DFT results

Formula, System, Theory, Remark, Result
the fcc Cu(111) / 7 atomic planes of N-terminated rock-salt TaN(111) / fcc Cu(111) junction, "listed from the bottom up, matched at 13:9:13 surface cells, strained by up to 1.5%, each crystal's close-packed rows turned from the last one's by 14° then 14°, the two leads aligned", r2SCAN, an idealized interface; a layer is distorted or partly rebuilt, "interlayer separation, lower copper to TaN 2.85 Å; shortest Cu–N interatomic distance at the lower Cu/TaN interface 3.00 Å; shortest Cu–Ta interatomic distance at the lower Cu/TaN interface 2.54 Å"
(110) bcc V/(0001) hcp Ru heterojunction, "bottom-to-top order, ≤2.5% strain, close-packed directions aligned", r2SCAN, an idealized interface, interlayer distance between the lower V and the upper Ru 2.12 Å; minimum V–Ru separation between the underlying V and the overlying Ru 2.45 Å